Within SCAN, NiFe (Pm-3m) (at 7.5 GPa) is found to have a calculated band gap of 0.0 eV.